Computed values

With r²SCAN, we obtain for Cs2CuMnI2Cl4 [Fmmm] a mean I NN distance of 2.675 Å.

With PBEsol, we obtain for RbNbI₅Cl [P1] a mean I NN distance of 2.749 Å.

Calculations on RbICl [Cmcm] with HSE06 yield a mean I NN distance of 2.981 Å.

Calculations on K₂PtIBr₃ [Amm2] with PBEsol yield a mean I NN distance of 2.573 Å.